compound, space group, functional, frequency of the highest optical mode at Γ in the computed cell [cm-1]
indium monoselenide (InSe), I4/mcm, N12, 227.8